First-principles data

## As₂Bi₃La₆Sb in C2/m
r²SCAN results
density of electronic states g(E) within roughly 0.4 eV on either side of the Fermi level: 0.138 states/eV per atom

## half-Heusler NiSbTi, Bi-for-Sb substitution, sublattice concentration 1/8
GGA-PBEsol results
density of electronic states g(E) within roughly 0.4 eV on either side of the Fermi level: 1.266 states/eV per atom

## YB4 in P4/mbm
DFT-LDA results
density of electronic states g(E) within roughly 0.4 eV on either side of the Fermi level: 0.118 states/eV per atom

## Al₄Cu₃La₂Pt in C222, Pb-for-Al substitution (site 2 of 3), sublattice concentration 1/12
HSE results
density of electronic states g(E) within roughly 0.4 eV on either side of the Fermi level: 0.507 states/eV per atom

## Cu₂SbTi in P4/mmm
HSE results
density of electronic states g(E) within roughly 0.4 eV on either side of the Fermi level: 0.352 states/eV per atom

## Al₄W in Cm, Sn-for-Al substitution (site 2 of 7), sublattice concentration 1/24
r²SCAN results
density of electronic states g(E) within roughly 0.4 eV on either side of the Fermi level: 0.255 states/eV per atom

## S₈SiZr₃ in P3̄m1
rVV10 results
density of electronic states g(E) within roughly 0.4 eV on either side of the Fermi level: 0.198 states/eV per atom
Voigt–Reuss–Hill shear modulus: 21.59 GPa
aggregate Young's modulus Y (VRH): 54.99 GPa
C11: 131.1 GPa
C12: 32.63 GPa
C13: 14.86 GPa

## HfTa₂Te₆ in C2/m
SOGGA results
density of electronic states g(E) within roughly 0.4 eV on either side of the Fermi level: 0.530 states/eV per atom

## scandium antimonide in P6₃/mmc, neutral Sc antisite on the Sb site (site 2 of 2), 32-atom supercell
r2SCAN+SOC results
density of electronic states g(E) within roughly 0.4 eV on either side of the Fermi level: 0.446 states/eV per atom

## C₆NbTa₃V₂ in P3m1, neutral C-site vacancy (site 6 of 6), 48-atom supercell
MS-PBEl results
density of electronic states g(E) within roughly 0.4 eV on either side of the Fermi level: 0.377 states/eV per atom

## CrPt7 in Fm-3m
optB86b-vdW results
density of electronic states g(E) within roughly 0.4 eV on either side of the Fermi level: 1.299 states/eV per atom
DOS spin polarization near EF: 24.36 %
maximum site-projected spin moment: 2.984 μ_B

## LaPd8In2 in P-1, Au substituting for Pd (site 4 of 4), 1 in 24
HSE results
density of electronic states g(E) within roughly 0.4 eV on either side of the Fermi level: 0.308 states/eV per atom

## Pt₃Se₈Ti in P2/m
r2SCAN+rVV10 results
density of electronic states g(E) within roughly 0.4 eV on either side of the Fermi level: 0.264 states/eV per atom

## As₂BiSeY₄ in P2/m, neutral Y-site vacancy (next to 3 As, 2 Bi and 1 Se), 32-atom supercell
HSE results
density of electronic states g(E) within roughly 0.4 eV on either side of the Fermi level: 0.143 states/eV per atom

## Bi₃Te₄ in Cmmm
GGA-PBEsol results
density of electronic states g(E) within roughly 0.4 eV on either side of the Fermi level: 0.387 states/eV per atom

## HfWZn₄ in F4̄3m, neutral Hf antisite on the Zn site, 24-atom supercell
GGA-PBEsol results
density of electronic states g(E) within roughly 0.4 eV on either side of the Fermi level: 0.573 states/eV per atom

## Co₈Fe₃NiPd in Cm
SCAN+rVV10 results
density of electronic states g(E) within roughly 0.4 eV on either side of the Fermi level: 0.698 states/eV per atom
DOS spin polarization near EF: -62.18 %
maximum site-projected spin moment: 2.950 μ_B

## Al₁₂V in Im3̄, Ga-for-Al substitution, sublattice concentration 1/24
r2SCAN-L results
density of electronic states g(E) within roughly 0.4 eV on either side of the Fermi level: 0.517 states/eV per atom

## ILa₅Sn₃ in P6₃/mcm, Te-for-I substitution, sublattice concentration 1/4
r²SCAN results
density of electronic states g(E) within roughly 0.4 eV on either side of the Fermi level: 0.773 states/eV per atom

## BaSrAl4 in F-43m, La substituting for Sr, 1 in 4
GGA-PBEsol results
density of electronic states g(E) within roughly 0.4 eV on either side of the Fermi level: 0.502 states/eV per atom

## La2RhBi4 in P-4m2, Pb substituting for Bi (site 2 of 3), 1 in 16
HISS results
density of electronic states g(E) within roughly 0.4 eV on either side of the Fermi level: 0.488 states/eV per atom

## Au₇Ga₄Y₃ in P1̄, Al-for-Ga substitution (5-fold site), sublattice concentration 1/8
r²SCAN results
density of electronic states g(E) within roughly 0.4 eV on either side of the Fermi level: 0.455 states/eV per atom

## Ti5Al11 in P4mm, Zn substituting for Al (site 7 of 7), 1 in 22
OFR2 results
density of electronic states g(E) within roughly 0.4 eV on either side of the Fermi level: 0.469 states/eV per atom

## FeMnNi₆ in P4/mmm, Co-for-Ni substitution (site 5 of 5), dopant: Co, 8.33%
r²SCAN results
density of electronic states g(E) within roughly 0.4 eV on either side of the Fermi level: 0.564 states/eV per atom
DOS spin polarization near EF: -43.34 %
total magnetic moment per cell: 22.1 μ_B
maximum site-projected spin moment: 3.607 μ_B

## AlCaOY₂ in P4/mmm, neutral O-site vacancy, 30-atom supercell
HISS results
density of electronic states g(E) within roughly 0.4 eV on either side of the Fermi level: 0.460 states/eV per atom

## Hf₄InN in P2/m, Sn-for-Hf substitution (site 3 of 5), dopant: Sn, 6.25%
HSE results
remark: doubtful: the average over energy may be far from the value at the Fermi level itself, and can even change the other way
density of electronic states g(E) within roughly 0.4 eV on either side of the Fermi level: 0.426 states/eV per atom

## B₃SnTa₄ in P6₃/mmc, neutral B-site vacancy (site 2 of 2), 48-atom supercell
r2SCAN+SOC results
density of electronic states g(E) within roughly 0.4 eV on either side of the Fermi level: 0.269 states/eV per atom

## Pt₉ScSn₂ in P4/mmm, Bi-for-Sn substitution, sublattice concentration 1/4
rVV10 results
density of electronic states g(E) within roughly 0.4 eV on either side of the Fermi level: 0.436 states/eV per atom

## Ba₂O₆PdY in Fm3̄m, neutral Pd-site vacancy, 40-atom supercell
GGA-PBEsol results
density of electronic states g(E) within roughly 0.4 eV on either side of the Fermi level: 0.911 states/eV per atom

## C₂Ge₁₃Sn in Cm, neutral C-site vacancy (site 1 of 2), 48-atom supercell
GGA-PBEsol results
density of electronic states g(E) within roughly 0.4 eV on either side of the Fermi level: 0.175 states/eV per atom

## ScGaAl in P-6m2
HISS results
density of electronic states g(E) within roughly 0.4 eV on either side of the Fermi level: 0.279 states/eV per atom

## Co₄NbW in P3̄m1, Pd-for-Co substitution (site 1 of 3), sublattice concentration 1/24
WC results
density of electronic states g(E) within roughly 0.4 eV on either side of the Fermi level: 1.470 states/eV per atom